Relaxed structures from a DFT study of these cases:
- the reaction NiCl2(py)* + pyridine(g) → NiCl2(py)2* (py = pyridine) at a top Ni atom (originally bonded to 5 O) on bare NiO(100)
- the reaction NiCl2(py)2* + 2 H* (on O) → Ni vacancy holding 2 H + NiCl2(py)2(g) (py = pyridine) at a top Ni atom (originally bonded to 5 O) on bare NiO(100)
- the reaction Ni* + 2 HCl(g) + 2 pyridine(g) → Ni vacancy holding 2 H + NiCl2(py)2(g) (py = pyridine) at a top Ni atom (originally bonded to 5 O) on bare NiO(100)
- the etch reaction NiO(s) + 2 HCl(g) + 2 pyridine(g) → NiCl2(py)2(g) + H2O(g) (py = pyridine) of bulk NiO (Fm-3m)
- a top Ni atom (originally bonded to 5 O) carrying 2 Cl and 1 py (the surface has 2 H on its O atoms; py = pyridine) on bare NiO(100)
- a top Ni atom (originally bonded to 5 O) carrying 2 Cl and 2 py (the surface has 2 H on its O atoms; py = pyridine) on bare NiO(100)

They can include metastable forms and reference structures, such as a clean host or a free molecule. Learned potentials proposed many of the starting structures, and made any amorphous part.

A slab (C10Cl2H12N2Ni80O80), relaxed in r2SCAN+rVV10 with the first 64 atoms held:
186
Lattice="11.7531 0 0 2.9383 11.7208 0 0 0 27.5" pbc="T T F"
O 0 0.001 6
O 2.938 0.001 6
O 5.876 0.001 6
O 8.815 0.001 6
Ni 1.469 1.471 6.013
Ni 4.407 1.471 6.012
Ni 7.346 1.471 6.012
Ni 10.284 1.471 6.012
O 2.938 2.932 6
O 5.876 2.932 6
O 8.815 2.932 6
O 11.753 2.932 6
Ni 1.469 4.401 6.013
Ni 4.407 4.401 6.013
Ni 7.346 4.401 6.013
Ni 10.284 4.401 6.013
O 2.938 5.862 6
O 5.876 5.862 6
O 8.815 5.862 6
O 11.753 5.862 6
Ni 4.407 7.331 6.013
Ni 7.346 7.331 6.013
Ni 10.284 7.331 6.013
Ni 13.222 7.331 6.013
O 2.938 8.792 6
O 5.877 8.792 6
O 8.815 8.792 6
O 11.753 8.792 6
Ni 4.407 10.261 6.013
Ni 7.346 10.261 6.013
Ni 10.284 10.261 6.013
Ni 13.222 10.261 6.013
Ni 2.938 2.915 8.049
Ni 5.877 2.915 8.049
Ni 8.815 2.915 8.049
Ni 11.753 2.915 8.049
Ni 2.938 5.845 8.049
Ni 5.877 5.845 8.049
Ni 8.815 5.845 8.049
Ni 11.753 5.845 8.049
Ni 2.938 8.775 8.049
Ni 5.877 8.775 8.049
Ni 8.815 8.775 8.049
Ni 11.753 8.775 8.049
Ni 2.938 11.705 8.049
Ni 5.876 11.705 8.049
Ni 8.815 11.705 8.049
Ni 11.753 11.705 8.049
O 1.469 1.448 8.062
O 4.407 1.448 8.061
O 7.346 1.448 8.061
O 10.284 1.448 8.062
O 1.469 4.378 8.062
O 4.407 4.378 8.062
O 7.346 4.378 8.062
O 10.284 4.378 8.062
O 4.407 7.308 8.062
O 7.346 7.308 8.062
O 10.284 7.308 8.062
O 13.222 7.308 8.062
O 4.407 10.238 8.062
O 7.346 10.238 8.062
O 10.284 10.238 8.062
O 13.222 10.238 8.062
Ni 1.469 1.439 10.123
Ni 4.408 1.443 10.122
Ni 7.346 1.443 10.123
Ni 10.285 1.439 10.124
O 2.94 2.91 10.13
O 5.872 2.915 10.131
O 8.813 2.91 10.129
O 11.753 2.91 10.122
Ni 1.474 4.378 10.139
Ni 4.401 4.382 10.148
Ni 7.341 4.378 10.136
Ni 10.28 4.376 10.124
O 5.883 5.826 10.138
O 8.811 5.839 10.13
O 11.754 5.838 10.131
Ni 4.404 7.298 10.128
Ni 7.339 7.306 10.134
Ni 10.284 7.301 10.126
Ni 13.23 7.293 10.148
O 2.927 8.771 10.136
O 5.882 8.773 10.135
O 8.818 8.766 10.124
O 11.761 8.762 10.132
Ni 4.411 10.224 10.133
Ni 7.343 10.229 10.13
Ni 10.287 10.23 10.122
Ni 13.228 10.226 10.136
O 2.939 11.694 10.131
O 5.875 11.699 10.123
O 8.818 11.699 10.121
O 11.757 11.694 10.127
O 2.927 5.825 10.157
O 4.4 7.284 12.121
O 1.462 1.424 12.181
O 4.411 1.436 12.183
O 7.358 1.436 12.183
O 10.276 1.427 12.187
Ni 2.933 2.898 12.199
Ni 5.876 2.909 12.198
Ni 8.808 2.9 12.201
Ni 11.748 2.896 12.179
O 1.48 4.377 12.223
O 7.328 4.39 12.226
O 10.266 4.362 12.186
Ni 8.802 5.834 12.216
Ni 11.749 5.823 12.203
Ni 5.834 5.872 12.222
O 7.346 7.303 12.204
O 10.278 7.296 12.188
Ni 2.977 8.711 12.214
Ni 8.819 8.77 12.195
Ni 11.764 8.753 12.202
O 4.412 10.227 12.201
O 7.359 10.239 12.185
O 10.293 10.235 12.183
O 13.248 10.206 12.227
Ni 2.94 11.674 12.212
Ni 5.885 11.691 12.197
Ni 8.823 11.696 12.195
Ni 11.761 11.682 12.199
O 4.392 4.384 12.267
Ni 2.963 5.853 12.302
O 13.239 7.272 12.264
Ni 5.856 8.737 12.264
Ni 1.452 1.404 14.223
Ni 4.42 1.414 14.226
Ni 7.348 1.408 14.228
Ni 10.286 1.409 14.227
O 2.911 2.823 14.221
O 5.909 2.857 14.212
O 11.719 2.859 14.193
Ni 10.263 4.335 14.229
O 11.679 5.787 14.229
Ni 10.273 7.28 14.232
Ni 7.388 7.372 14.239
O 11.734 8.778 14.215
Ni 4.507 10.232 14.233
Ni 7.393 10.249 14.241
Ni 10.289 10.215 14.227
O 2.945 -0.001 14.263
O 8.816 2.872 14.268
Ni 4.373 4.242 14.338
Ni 1.406 4.29 14.265
Ni 7.382 4.295 14.271
O 5.997 5.838 14.282
O 8.803 5.815 14.279
Ni 13.114 7.244 14.338
O 2.976 8.845 14.27
O 8.865 8.756 14.252
O 6.01 8.876 14.292
Ni 13.179 10.244 14.273
O 2.934 11.665 14.275
O 8.838 11.693 14.256
O 11.759 11.683 14.268
O 2.804 5.689 14.566
H 3.429 8.154 14.775
H 5.347 6.262 14.86
Ni 2.64 5.516 16.601
H 2.582 2.539 16.728
Cl 4.593 4.263 16.684
Cl 13.113 7.454 16.679
N 1.203 4.069 16.795
C 1.533 2.763 16.877
H 11.453 5.473 16.883
C 11.664 4.414 16.958
H 0.906 0.736 17.147
C 0.592 1.772 17.11
C 10.669 3.476 17.186
C 11.01 2.131 17.255
H 9.642 3.804 17.29
H 10.249 1.374 17.413
N 2.864 5.682 18.715
H 2.869 7.735 18.713
H 2.919 3.633 18.905
C 2.968 6.859 19.341
C 2.97 4.568 19.448
C 3.173 6.965 20.708
C 3.156 4.584 20.82
H 3.256 7.944 21.162
H 3.224 3.65 21.363
C 3.26 5.808 21.466
H 3.41 5.856 22.538

A slab (C10Cl2H12N2Ni80O80), relaxed in r2SCAN+rVV10 with the first 64 atoms held:
186
Lattice="11.7531 0 0 2.9383 11.7208 0 0 0 27.5" pbc="T T F"
O 0 0.001 6
O 2.938 0.001 6
O 5.876 0.001 6
O 8.815 0.001 6
Ni 1.469 1.471 6.013
Ni 4.407 1.471 6.012
Ni 7.346 1.471 6.012
Ni 10.284 1.471 6.012
O 2.938 2.932 6
O 5.876 2.932 6
O 8.815 2.932 6
O 11.753 2.932 6
Ni 1.469 4.401 6.013
Ni 4.407 4.401 6.013
Ni 7.346 4.401 6.013
Ni 10.284 4.401 6.013
O 2.938 5.862 6
O 5.876 5.862 6
O 8.815 5.862 6
O 11.753 5.862 6
Ni 4.407 7.331 6.013
Ni 7.346 7.331 6.013
Ni 10.284 7.331 6.013
Ni 13.222 7.331 6.013
O 2.938 8.792 6
O 5.877 8.792 6
O 8.815 8.792 6
O 11.753 8.792 6
Ni 4.407 10.261 6.013
Ni 7.346 10.261 6.013
Ni 10.284 10.261 6.013
Ni 13.222 10.261 6.013
Ni 2.938 2.915 8.049
Ni 5.877 2.915 8.049
Ni 8.815 2.915 8.049
Ni 11.753 2.915 8.049
Ni 2.938 5.845 8.049
Ni 5.877 5.845 8.049
Ni 8.815 5.845 8.049
Ni 11.753 5.845 8.049
Ni 2.938 8.775 8.049
Ni 5.877 8.775 8.049
Ni 8.815 8.775 8.049
Ni 11.753 8.775 8.049
Ni 2.938 11.705 8.049
Ni 5.876 11.705 8.049
Ni 8.815 11.705 8.049
Ni 11.753 11.705 8.049
O 1.469 1.448 8.062
O 4.407 1.448 8.061
O 7.346 1.448 8.061
O 10.284 1.448 8.062
O 1.469 4.378 8.062
O 4.407 4.378 8.062
O 7.346 4.378 8.062
O 10.284 4.378 8.062
O 4.407 7.308 8.062
O 7.346 7.308 8.062
O 10.284 7.308 8.062
O 13.222 7.308 8.062
O 4.407 10.238 8.062
O 7.346 10.238 8.062
O 10.284 10.238 8.062
O 13.222 10.238 8.062
Ni 1.469 1.439 10.123
Ni 4.408 1.443 10.122
Ni 7.346 1.443 10.122
Ni 10.285 1.439 10.123
O 2.94 2.91 10.13
O 5.873 2.915 10.13
O 8.812 2.91 10.129
O 11.753 2.91 10.123
Ni 1.474 4.378 10.139
Ni 4.401 4.381 10.148
Ni 7.342 4.378 10.135
Ni 10.28 4.376 10.124
O 5.883 5.824 10.136
O 8.811 5.839 10.132
O 11.755 5.838 10.132
Ni 4.405 7.298 10.128
Ni 7.339 7.307 10.133
Ni 10.284 7.301 10.126
Ni 13.23 7.294 10.148
O 2.927 8.772 10.137
O 5.881 8.772 10.135
O 8.818 8.768 10.124
O 11.761 8.761 10.131
Ni 4.411 10.224 10.133
Ni 7.343 10.229 10.13
Ni 10.287 10.231 10.122
Ni 13.228 10.226 10.136
O 2.939 11.693 10.131
O 5.875 11.698 10.125
O 8.819 11.7 10.121
O 11.758 11.694 10.127
O 2.928 5.826 10.156
O 4.4 7.284 12.121
O 1.463 1.424 12.182
O 4.413 1.437 12.183
O 7.36 1.435 12.182
O 10.277 1.429 12.186
Ni 2.933 2.897 12.2
Ni 5.876 2.908 12.195
Ni 8.809 2.9 12.2
Ni 11.749 2.896 12.181
O 1.48 4.378 12.224
O 7.328 4.388 12.224
O 10.265 4.363 12.188
Ni 8.802 5.834 12.216
Ni 11.749 5.823 12.203
Ni 5.836 5.87 12.218
O 7.347 7.304 12.201
O 10.278 7.296 12.187
Ni 2.978 8.711 12.216
Ni 8.819 8.77 12.195
Ni 11.764 8.754 12.202
O 4.411 10.224 12.203
O 7.359 10.24 12.184
O 10.292 10.236 12.182
O 13.247 10.207 12.227
Ni 2.941 11.675 12.213
Ni 5.886 11.691 12.197
Ni 8.823 11.697 12.194
Ni 11.762 11.682 12.199
O 4.39 4.384 12.266
Ni 2.963 5.854 12.301
O 13.24 7.274 12.265
Ni 5.856 8.737 12.264
Ni 1.454 1.403 14.225
Ni 4.418 1.416 14.228
Ni 7.349 1.408 14.228
Ni 10.288 1.409 14.228
O 2.909 2.822 14.223
O 5.911 2.858 14.207
O 11.721 2.861 14.196
Ni 10.265 4.334 14.23
O 11.679 5.791 14.227
Ni 10.272 7.282 14.231
Ni 7.386 7.372 14.239
O 11.729 8.781 14.213
Ni 4.507 10.236 14.233
Ni 7.393 10.25 14.241
Ni 10.287 10.217 14.228
O 8.815 2.872 14.267
Ni 4.375 4.239 14.336
Ni 1.41 4.289 14.263
Ni 7.38 4.294 14.267
O 8.798 5.814 14.28
O 5.983 5.85 14.272
Ni 13.11 7.248 14.342
O 8.864 8.756 14.251
O 2.967 8.86 14.275
O 6.011 8.874 14.292
Ni 13.179 10.247 14.277
O 2.933 11.67 14.275
O 5.888 11.718 14.26
O 8.839 11.694 14.254
O 11.758 11.685 14.267
O 2.808 5.691 14.564
H 5.302 6.307 14.786
H 3.39 8.188 14.828
Ni 2.653 5.529 16.584
Cl 4.581 4.215 16.673
Cl 13.133 7.486 16.683
N 1.193 4.116 16.83
H 11.438 5.519 16.785
H 2.573 2.589 16.895
C 11.645 4.464 16.915
C 1.517 2.816 16.973
C 10.639 3.535 17.128
C 0.563 1.832 17.181
H 9.608 3.865 17.173
H 0.873 0.798 17.265
C 10.976 2.192 17.252
H 10.208 1.44 17.396
H 4.948 6.161 18.419
N 2.929 5.852 18.649
H 12.679 5.61 19.056
C 4.13 6.199 19.127
C 1.886 5.867 19.486
C 4.329 6.57 20.447
C 2.003 6.203 20.824
H 5.32 6.852 20.779
C 3.249 6.566 21.316
H 12.88 6.188 21.459
H 3.373 6.844 22.355

A slab (C10Cl2H12N2Ni80O80), relaxed in r2SCAN+rVV10 with the first 64 atoms held:
186
Lattice="11.7531 0 0 2.9383 11.7208 0 0 0 27.5" pbc="T T F"
O 0 0.001 6
O 2.938 0.001 6
O 5.876 0.001 6
O 8.815 0.001 6
Ni 1.469 1.471 6.013
Ni 4.407 1.471 6.012
Ni 7.346 1.471 6.012
Ni 10.284 1.471 6.012
O 2.938 2.932 6
O 5.876 2.932 6
O 8.815 2.932 6
O 11.753 2.932 6
Ni 1.469 4.401 6.013
Ni 4.407 4.401 6.013
Ni 7.346 4.401 6.013
Ni 10.284 4.401 6.013
O 2.938 5.862 6
O 5.876 5.862 6
O 8.815 5.862 6
O 11.753 5.862 6
Ni 4.407 7.331 6.013
Ni 7.346 7.331 6.013
Ni 10.284 7.331 6.013
Ni 13.222 7.331 6.013
O 2.938 8.792 6
O 5.877 8.792 6
O 8.815 8.792 6
O 11.753 8.792 6
Ni 4.407 10.261 6.013
Ni 7.346 10.261 6.013
Ni 10.284 10.261 6.013
Ni 13.222 10.261 6.013
Ni 2.938 2.915 8.049
Ni 5.877 2.915 8.049
Ni 8.815 2.915 8.049
Ni 11.753 2.915 8.049
Ni 2.938 5.845 8.049
Ni 5.877 5.845 8.049
Ni 8.815 5.845 8.049
Ni 11.753 5.845 8.049
Ni 2.938 8.775 8.049
Ni 5.877 8.775 8.049
Ni 8.815 8.775 8.049
Ni 11.753 8.775 8.049
Ni 2.938 11.705 8.049
Ni 5.876 11.705 8.049
Ni 8.815 11.705 8.049
Ni 11.753 11.705 8.049
O 1.469 1.448 8.062
O 4.407 1.448 8.061
O 7.346 1.448 8.061
O 10.284 1.448 8.062
O 1.469 4.378 8.062
O 4.407 4.378 8.062
O 7.346 4.378 8.062
O 10.284 4.378 8.062
O 4.407 7.308 8.062
O 7.346 7.308 8.062
O 10.284 7.308 8.062
O 13.222 7.308 8.062
O 4.407 10.238 8.062
O 7.346 10.238 8.062
O 10.284 10.238 8.062
O 13.222 10.238 8.062
Ni 1.469 1.438 10.123
Ni 4.409 1.442 10.123
Ni 7.346 1.442 10.123
Ni 10.285 1.439 10.123
O 2.939 2.91 10.13
O 5.872 2.915 10.13
O 8.812 2.909 10.129
O 11.753 2.908 10.122
Ni 1.474 4.378 10.139
Ni 4.401 4.381 10.149
Ni 7.342 4.378 10.136
Ni 10.28 4.376 10.124
O 5.884 5.825 10.136
O 8.81 5.839 10.132
O 11.754 5.838 10.132
Ni 4.404 7.298 10.128
Ni 7.339 7.306 10.134
Ni 10.284 7.301 10.127
Ni 13.23 7.293 10.148
O 2.927 8.772 10.136
O 5.882 8.771 10.135
O 8.817 8.766 10.125
O 11.761 8.761 10.132
Ni 4.411 10.223 10.133
Ni 7.343 10.229 10.13
Ni 10.287 10.23 10.122
Ni 13.228 10.226 10.136
O 2.938 11.694 10.131
O 5.875 11.698 10.125
O 8.819 11.699 10.121
O 11.759 11.694 10.127
O 2.928 5.826 10.156
O 4.401 7.284 12.121
O 1.462 1.424 12.181
O 4.412 1.436 12.183
O 7.359 1.435 12.183
O 10.277 1.427 12.187
Ni 2.934 2.897 12.2
Ni 5.876 2.908 12.196
Ni 8.808 2.899 12.201
Ni 11.748 2.895 12.18
O 1.479 4.376 12.221
O 7.328 4.388 12.225
O 10.265 4.362 12.187
Ni 8.802 5.834 12.216
Ni 11.749 5.823 12.203
Ni 5.835 5.87 12.219
O 7.346 7.302 12.202
O 10.278 7.296 12.188
Ni 2.977 8.711 12.214
Ni 8.819 8.77 12.195
Ni 11.764 8.754 12.202
O 4.411 10.226 12.201
O 7.358 10.239 12.185
O 10.292 10.235 12.183
O 13.247 10.206 12.228
Ni 2.94 11.674 12.212
Ni 5.886 11.691 12.197
Ni 8.822 11.696 12.195
Ni 11.761 11.682 12.199
O 4.391 4.382 12.266
Ni 2.962 5.853 12.303
O 13.239 7.274 12.265
Ni 5.856 8.737 12.265
Ni 1.453 1.403 14.224
Ni 4.42 1.414 14.228
Ni 7.349 1.407 14.228
Ni 10.286 1.408 14.227
O 2.909 2.823 14.223
O 5.911 2.856 14.21
O 11.72 2.859 14.194
Ni 10.264 4.334 14.23
O 11.68 5.789 14.229
Ni 10.272 7.281 14.231
Ni 7.387 7.372 14.238
O 11.731 8.778 14.215
Ni 4.507 10.235 14.232
Ni 7.392 10.249 14.242
Ni 10.288 10.215 14.228
O 8.816 2.872 14.267
Ni 4.376 4.238 14.338
Ni 1.407 4.288 14.26
Ni 7.381 4.293 14.269
O 5.992 5.844 14.275
O 8.801 5.813 14.279
Ni 13.111 7.249 14.342
O 8.864 8.756 14.252
O 2.972 8.857 14.27
O 6.009 8.875 14.295
Ni 13.179 10.245 14.276
O 2.934 11.669 14.275
O 5.886 11.72 14.261
O 8.838 11.693 14.255
O 11.758 11.683 14.268
O 2.804 5.69 14.548
H 5.323 6.28 14.822
H 3.404 8.173 14.801
Ni 2.633 5.511 16.567
Cl 4.593 4.253 16.681
Cl 13.152 7.484 16.686
H 2.569 2.565 16.82
N 1.188 4.094 16.803
H 11.442 5.505 16.825
C 1.515 2.791 16.927
C 11.646 4.447 16.929
H 0.874 0.773 17.226
C 0.565 1.808 17.157
C 10.644 3.517 17.159
H 9.616 3.849 17.235
C 10.981 2.173 17.263
H 10.215 1.422 17.42
H 4.359 7.181 18.142
N 2.921 5.79 18.628
C 3.851 6.691 18.964
H 1.522 4.435 19.292
C 2.268 5.157 19.603
C 4.16 6.991 20.28
H 4.921 7.728 20.498
C 2.515 5.395 20.947
C 3.479 6.33 21.293
H 1.957 4.854 21.699
H 3.696 6.54 22.333

A slab (C10Cl2H12N2Ni80O80), relaxed in r2SCAN+rVV10 with the first 64 atoms held:
186
Lattice="11.7531 0 0 2.9383 11.7208 0 0 0 27.5" pbc="T T F"
O 0 0.001 6
O 2.938 0.001 6
O 5.876 0.001 6
O 8.815 0.001 6
Ni 1.469 1.471 6.013
Ni 4.407 1.471 6.012
Ni 7.346 1.471 6.012
Ni 10.284 1.471 6.012
O 2.938 2.932 6
O 5.876 2.932 6
O 8.815 2.932 6
O 11.753 2.932 6
Ni 1.469 4.401 6.013
Ni 4.407 4.401 6.013
Ni 7.346 4.401 6.013
Ni 10.284 4.401 6.013
O 2.938 5.862 6
O 5.876 5.862 6
O 8.815 5.862 6
O 11.753 5.862 6
Ni 4.407 7.331 6.013
Ni 7.346 7.331 6.013
Ni 10.284 7.331 6.013
Ni 13.222 7.331 6.013
O 2.938 8.792 6
O 5.877 8.792 6
O 8.815 8.792 6
O 11.753 8.792 6
Ni 4.407 10.261 6.013
Ni 7.346 10.261 6.013
Ni 10.284 10.261 6.013
Ni 13.222 10.261 6.013
Ni 2.938 2.915 8.049
Ni 5.877 2.915 8.049
Ni 8.815 2.915 8.049
Ni 11.753 2.915 8.049
Ni 2.938 5.845 8.049
Ni 5.877 5.845 8.049
Ni 8.815 5.845 8.049
Ni 11.753 5.845 8.049
Ni 2.938 8.775 8.049
Ni 5.877 8.775 8.049
Ni 8.815 8.775 8.049
Ni 11.753 8.775 8.049
Ni 2.938 11.705 8.049
Ni 5.876 11.705 8.049
Ni 8.815 11.705 8.049
Ni 11.753 11.705 8.049
O 1.469 1.448 8.062
O 4.407 1.448 8.061
O 7.346 1.448 8.061
O 10.284 1.448 8.062
O 1.469 4.378 8.062
O 4.407 4.378 8.062
O 7.346 4.378 8.062
O 10.284 4.378 8.062
O 4.407 7.308 8.062
O 7.346 7.308 8.062
O 10.284 7.308 8.062
O 13.222 7.308 8.062
O 4.407 10.238 8.062
O 7.346 10.238 8.062
O 10.284 10.238 8.062
O 13.222 10.238 8.062
Ni 1.469 1.439 10.123
Ni 4.408 1.443 10.123
Ni 7.347 1.442 10.122
Ni 10.285 1.439 10.124
O 2.94 2.91 10.13
O 5.873 2.914 10.13
O 8.813 2.909 10.129
O 11.753 2.91 10.123
Ni 1.474 4.378 10.139
Ni 4.401 4.381 10.148
Ni 7.343 4.378 10.135
Ni 10.281 4.375 10.124
O 5.884 5.824 10.136
O 8.812 5.839 10.132
O 11.755 5.838 10.132
Ni 4.405 7.298 10.128
Ni 7.34 7.306 10.133
Ni 10.284 7.301 10.126
Ni 13.23 7.293 10.148
O 2.927 8.771 10.137
O 5.882 8.771 10.135
O 8.818 8.767 10.125
O 11.762 8.761 10.132
Ni 4.412 10.224 10.133
Ni 7.343 10.229 10.13
Ni 10.287 10.23 10.122
Ni 13.229 10.226 10.136
O 2.939 11.693 10.131
O 5.876 11.697 10.125
O 8.819 11.7 10.121
O 11.758 11.693 10.128
O 2.928 5.826 10.156
O 4.401 7.283 12.121
O 1.463 1.424 12.18
O 4.414 1.437 12.183
O 7.36 1.434 12.182
O 10.278 1.427 12.187
Ni 2.933 2.896 12.2
Ni 5.877 2.908 12.195
Ni 8.809 2.899 12.2
Ni 11.75 2.895 12.181
O 1.481 4.378 12.222
O 7.329 4.388 12.224
O 10.266 4.362 12.187
Ni 8.803 5.833 12.217
Ni 11.75 5.823 12.203
Ni 5.837 5.87 12.218
O 7.348 7.302 12.202
O 10.279 7.296 12.187
Ni 2.978 8.71 12.216
Ni 8.82 8.769 12.195
Ni 11.765 8.753 12.203
O 4.411 10.224 12.201
O 7.359 10.239 12.185
O 10.293 10.235 12.183
O 13.248 10.205 12.228
Ni 2.942 11.674 12.213
Ni 5.886 11.691 12.197
Ni 8.823 11.696 12.195
Ni 11.763 11.682 12.199
O 4.391 4.383 12.264
Ni 2.963 5.853 12.301
O 13.241 7.274 12.265
Ni 5.857 8.737 12.264
Ni 1.455 1.403 14.225
Ni 4.419 1.415 14.228
Ni 7.349 1.407 14.228
Ni 10.288 1.409 14.228
O 2.91 2.823 14.223
O 5.912 2.857 14.208
O 11.723 2.859 14.195
Ni 10.265 4.333 14.23
O 11.68 5.789 14.227
Ni 10.272 7.28 14.23
Ni 7.385 7.371 14.239
O 11.731 8.777 14.214
Ni 4.508 10.236 14.233
Ni 7.393 10.249 14.241
Ni 10.288 10.215 14.228
O 8.817 2.871 14.267
Ni 4.375 4.24 14.335
Ni 1.41 4.288 14.264
Ni 7.381 4.293 14.267
O 5.98 5.847 14.273
O 8.799 5.812 14.281
Ni 13.112 7.247 14.342
O 8.864 8.755 14.251
O 2.968 8.859 14.274
O 6.01 8.875 14.292
Ni 13.18 10.247 14.277
O 2.936 11.67 14.275
O 5.888 11.719 14.259
O 8.839 11.693 14.255
O 11.758 11.683 14.267
O 2.806 5.691 14.562
H 5.303 6.307 14.789
H 3.393 8.188 14.827
Ni 2.652 5.529 16.589
Cl 4.58 4.219 16.674
Cl 13.143 7.486 16.685
N 1.193 4.112 16.82
H 11.437 5.514 16.768
H 2.573 2.585 16.889
C 11.645 4.459 16.904
C 1.517 2.812 16.967
C 10.64 3.531 17.123
C 0.564 1.828 17.182
H 9.609 3.861 17.167
H 0.875 0.795 17.271
C 10.977 2.189 17.253
H 10.21 1.438 17.403
H 4.936 6.055 18.501
N 2.901 5.824 18.668
H 12.633 5.658 19.014
C 4.101 6.11 19.187
C 1.837 5.865 19.476
C 4.277 6.445 20.521
C 1.928 6.168 20.824
H 5.268 6.678 20.886
H 12.787 6.176 21.433
C 3.173 6.468 21.358
H 3.278 6.718 22.407

A slab (C10Cl2H12N2Ni80O80), relaxed in r2SCAN+rVV10 with the first 64 atoms held:
186
Lattice="11.7531 0 0 2.9383 11.7208 0 0 0 27.5" pbc="T T F"
O 0 0.001 6
O 2.938 0.001 6
O 5.876 0.001 6
O 8.815 0.001 6
Ni 1.469 1.471 6.013
Ni 4.407 1.471 6.012
Ni 7.346 1.471 6.012
Ni 10.284 1.471 6.012
O 2.938 2.932 6
O 5.876 2.932 6
O 8.815 2.932 6
O 11.753 2.932 6
Ni 1.469 4.401 6.013
Ni 4.407 4.401 6.013
Ni 7.346 4.401 6.013
Ni 10.284 4.401 6.013
O 2.938 5.862 6
O 5.876 5.862 6
O 8.815 5.862 6
O 11.753 5.862 6
Ni 4.407 7.331 6.013
Ni 7.346 7.331 6.013
Ni 10.284 7.331 6.013
Ni 13.222 7.331 6.013
O 2.938 8.792 6
O 5.877 8.792 6
O 8.815 8.792 6
O 11.753 8.792 6
Ni 4.407 10.261 6.013
Ni 7.346 10.261 6.013
Ni 10.284 10.261 6.013
Ni 13.222 10.261 6.013
Ni 2.938 2.915 8.049
Ni 5.877 2.915 8.049
Ni 8.815 2.915 8.049
Ni 11.753 2.915 8.049
Ni 2.938 5.845 8.049
Ni 5.877 5.845 8.049
Ni 8.815 5.845 8.049
Ni 11.753 5.845 8.049
Ni 2.938 8.775 8.049
Ni 5.877 8.775 8.049
Ni 8.815 8.775 8.049
Ni 11.753 8.775 8.049
Ni 2.938 11.705 8.049
Ni 5.876 11.705 8.049
Ni 8.815 11.705 8.049
Ni 11.753 11.705 8.049
O 1.469 1.448 8.062
O 4.407 1.448 8.061
O 7.346 1.448 8.061
O 10.284 1.448 8.062
O 1.469 4.378 8.062
O 4.407 4.378 8.062
O 7.346 4.378 8.062
O 10.284 4.378 8.062
O 4.407 7.308 8.062
O 7.346 7.308 8.062
O 10.284 7.308 8.062
O 13.222 7.308 8.062
O 4.407 10.238 8.062
O 7.346 10.238 8.062
O 10.284 10.238 8.062
O 13.222 10.238 8.062
Ni 1.473 1.441 10.127
Ni 4.407 1.438 10.146
Ni 7.341 1.438 10.135
Ni 10.283 1.44 10.125
O 2.944 2.904 10.133
O 5.873 2.898 10.132
O 8.814 2.9 10.129
O 11.757 2.909 10.13
Ni 1.474 4.374 10.132
Ni 4.413 4.375 10.131
Ni 7.343 4.372 10.131
Ni 10.286 4.371 10.126
O 2.928 5.824 10.125
O 5.886 5.827 10.127
O 8.819 5.835 10.126
O 11.755 5.838 10.129
Ni 4.407 7.3 10.114
Ni 7.344 7.295 10.128
Ni 10.283 7.302 10.127
Ni 13.226 7.307 10.129
O 2.93 8.775 10.129
O 5.892 8.782 10.123
O 8.811 8.77 10.136
O 11.746 8.77 10.127
Ni 4.402 10.229 10.129
Ni 7.345 10.233 10.142
Ni 10.278 10.234 10.143
Ni 13.224 10.232 10.13
O 2.94 11.702 10.127
O 5.879 11.695 10.137
O 11.745 11.698 10.13
O 8.81 11.695 10.158
O 4.406 7.293 12.097
O 1.467 1.442 12.195
O 7.326 1.413 12.22
O 10.288 1.445 12.187
Ni 2.947 2.902 12.206
Ni 5.88 2.891 12.207
Ni 8.815 2.892 12.202
Ni 11.76 2.903 12.2
O 1.491 4.391 12.216
O 4.41 4.37 12.204
O 7.361 4.356 12.184
O 10.294 4.363 12.194
Ni 5.856 5.85 12.25
Ni 8.82 5.82 12.2
Ni 11.764 5.834 12.208
Ni 2.98 5.867 12.201
O 7.344 7.286 12.194
O 10.283 7.289 12.189
O 13.232 7.292 12.196
Ni 5.842 8.718 12.174
Ni 8.808 8.754 12.218
Ni 11.746 8.768 12.189
O 4.4 10.226 12.197
O 10.252 10.24 12.247
O 13.217 10.237 12.188
Ni 2.931 11.693 12.201
Ni 5.873 11.684 12.221
Ni 8.804 11.681 12.247
Ni 11.743 11.687 12.209
O 4.418 1.409 12.251
Ni 2.956 8.738 12.252
O 7.34 10.223 12.258
Ni 1.473 1.424 14.233
Ni 10.285 1.42 14.233
O 2.913 2.936 14.224
O 5.913 2.863 14.227
Ni 4.487 4.312 14.235
Ni 7.381 4.316 14.238
Ni 10.295 4.346 14.238
Ni 7.373 7.187 14.222
Ni 10.29 7.278 14.233
Ni 13.195 7.347 14.227
O 5.841 8.715 14.211
O 8.762 8.71 14.247
O 11.739 8.718 14.199
Ni 4.319 10.224 14.228
Ni 13.181 10.238 14.243
O 11.755 11.713 14.235
O 11.751 0 14.266
Ni 7.366 1.427 14.268
O 8.837 2.876 14.256
O 11.75 2.889 14.261
Ni 1.424 4.306 14.252
O 5.98 5.707 14.29
O 2.958 5.825 14.292
O 8.867 5.807 14.266
O 11.783 5.814 14.266
O 2.827 8.853 14.297
Ni 7.357 10.227 14.295
O 5.839 11.638 14.25
Ni 4.373 1.472 14.366
Ni 10.315 10.176 14.357
H 5.207 8.047 14.513
O 8.794 11.661 14.55
H 3.59 6.466 14.651
Ni 8.592 11.461 16.648
Cl 4.382 1.661 16.724
Cl 10.483 10.138 16.709
H 5.609 11.43 16.72
N 7.12 10.03 16.771
H 8.505 8.509 16.854
C 5.821 10.381 16.882
C 7.452 8.735 16.953
C 6.506 7.759 17.223
C 4.823 9.458 17.153
H 3.792 9.787 17.209
H 6.82 6.729 17.335
C 5.168 8.122 17.32
H 4.406 7.375 17.507
H 10.786 11.686 18.729
N 8.732 11.641 18.75
H 6.684 11.652 18.954
C 6.975 0.052 19.364
C 4.683 0.007 19.491
C 7.087 0.27 20.729
C 4.707 0.2 20.861
H 8.068 0.379 21.173
H 3.777 0.25 21.412
C 5.934 0.338 21.495
H 5.989 0.498 22.565
